PBE predicts that corundum-type In2O3 (space group R-3c, rhombohedral) ((0001) in-plane biaxial strain of +1%) has a strain normal to the (0001) plane of -0.983 %.
r²SCAN+D3(BJ) predicts that Hf2TiSe4Te2 (space group P3m1, trigonal) ((0001) in-plane biaxial strain of +2.4%) has a strain normal to the (0001) plane of -1.198 %.
PBE gives Ga2NP (space group P3m1, trigonal) ((0001) in-plane biaxial strain of -1%) a strain normal to the (0001) plane of 0.456 %.
r2SCAN predicts that ordered W0.5Mo0.5N (space group P3m1, trigonal) ((0001) in-plane biaxial strain of +3%) has a strain normal to the (0001) plane of -1.782 %.
r2SCAN predicts that V3Pb (space group P63/mmc) (-1% biaxial strain in the (0001) plane) has a strain normal to the (0001) plane of 0.740 %.
LDA predicts that In5AlAs6 (space group P3m1, trigonal) ((0001) in-plane biaxial strain of -2.25%) has a strain normal to the (0001) plane of 1.455 %.
PBE+D3(BJ) gives ordered W0.75Mo0.25S2 (space group P-6m2, hexagonal) ((0001) in-plane biaxial strain of +0.75%) a strain normal to the (0001) plane of -0.241 %.
PBE gives HfNb4C5 (space group R-3m) (+1.2% biaxial strain in the (0001) plane) a strain normal to the (0001) plane of -0.760 %.
PBE predicts that K2PtC2 (space group P-3m1, trigonal) ((0001) in-plane biaxial strain of +1%) has a strain normal to the (0001) plane of -0.059 %.
rev-vdW-DF2 predicts that GeBi4Te7 (space group P-3m1) (-1.5% biaxial strain in the (0001) plane) has a strain normal to the (0001) plane of 1.679 %.
PBEsol gives Co2PtNi2 (space group R3m, rhombohedral) ((0001) in-plane biaxial strain of +2.4%) a strain normal to the (0001) plane of -1.561 %.
PBEsol predicts that Sc2InAl2N5 (space group R-3m) (+1.5% biaxial strain in the (0001) plane) has a strain normal to the (0001) plane of -0.597 %.
PBE+D3(BJ) gives CdI2-type MgBr2 (space group P-3m1) (+1% biaxial strain in the (0001) plane) a strain normal to the (0001) plane of -0.586 %.
PBEsol predicts that LiFe6Ge4 (space group R-3m, rhombohedral) ((0001) in-plane biaxial strain of -0.75%) has a strain normal to the (0001) plane of 0.476 %.
r2SCAN predicts that Mo6SbS8 (space group R-3, rhombohedral) ((0001) in-plane biaxial strain of +1.5%) has a strain normal to the (0001) plane of -0.689 %.
PBE gives ordered W0.25Mo0.75N (space group P-3m1, trigonal) ((0001) in-plane biaxial strain of +1%) a strain normal to the (0001) plane of -0.563 %.
PBEsol predicts that Al3P2As (space group P3m1) (-2.4% biaxial strain in the (0001) plane) has a strain normal to the (0001) plane of 1.382 %.
PBE+D3(BJ) gives Ga2TeSe (space group P-6m2) (-2% biaxial strain in the (0001) plane) a strain normal to the (0001) plane of 1.127 %.
r2SCAN predicts that bütschliite K2CaC2O6 ((0001) in-plane biaxial strain of +3%) has a strain normal to the (0001) plane of -3.401 %.
PBEsol predicts that Ta2Nb3N5 (space group P-6m2) (+0.8% biaxial strain in the (0001) plane) has a strain normal to the (0001) plane of -0.294 %.
PBE predicts that Sc5In2N7 (space group R-3m, rhombohedral) ((0001) in-plane biaxial strain of +2.25%) has a strain normal to the (0001) plane of -1.070 %.
PBEsol gives Li3Ni3TeO8 (space group R-3m, rhombohedral) ((0001) in-plane biaxial strain of -1.6%) a strain normal to the (0001) plane of 0.860 %.
PBEsol gives HfW3C2 (space group P63/mmc) (-2% biaxial strain in the (0001) plane) a strain normal to the (0001) plane of 1.902 %.
PBEsol predicts that Ru3PtNi3Ge4 (space group P3m1, trigonal) ((0001) in-plane biaxial strain of -0.75%) has a strain normal to the (0001) plane of 0.854 %.
PBE predicts that ordered GaAs0.6Sb0.4 (space group R3m, rhombohedral) ((0001) in-plane biaxial strain of +0.5%) has a strain normal to the (0001) plane of -0.236 %.
PBE+D3(BJ) gives ordered InSe0.75S0.25 (space group R3m, rhombohedral) ((0001) in-plane biaxial strain of -0.8%) a strain normal to the (0001) plane of 0.700 %.
PBEsol predicts that Cd4As2S (space group P3m1, trigonal) ((0001) in-plane biaxial strain of -2%) has a strain normal to the (0001) plane of 1.047 %.
PBE predicts that Mg2Ag3In3 (space group P-6m2, hexagonal) ((0001) in-plane biaxial strain of -2.4%) has a strain normal to the (0001) plane of 2.875 %.
PBEsol gives ZnSe (space group R3m, rhombohedral) ((0001) in-plane biaxial strain of +1.5%) a strain normal to the (0001) plane of -0.949 %.
PBE gives YGaAl2O6 (space group R32, rhombohedral) ((0001) in-plane biaxial strain of +3%) a strain normal to the (0001) plane of -2.049 %.
r2SCAN gives Nb5N6 (space group P63/mcm) (+3% biaxial strain in the (0001) plane) a strain normal to the (0001) plane of -1.772 %.
rVV10 predicts that CrNbS4 (space group P-6m2, hexagonal) ((0001) in-plane biaxial strain of +0.5%) (remark: doubtful) has a strain normal to the (0001) plane of -0.141 %.